Calculated properties

Compound; Functional; Remark; Activation energy for adatom exchange with a surface atom [eV]
single Ru adatom on a 1-ML pseudomorphic Pd overlayer on Cu(100); r²SCAN+rVV10; "not checked against measurements; the search for paths was incomplete; a lower site may have been missed; the adatom is metastable, as it's lower once it enters or rearranges the surface; the adatom is partly embedded, or the surface buckles under it; probably depends on the cell's size; the added element's arrangement is assumed"; 0.442
a single Cu adatom on Ta(110) with Mg in a quarter of its top layer; RPBE; "not checked against measurements; the added element's arrangement is assumed"; 1.003
isolated Mo_ad on Al(111) (biaxial tension, ε = 1.5%); r²SCAN+rVV10; "not checked against measurements; a lower route may have been missed; functionals disagree on its spin"; 0.235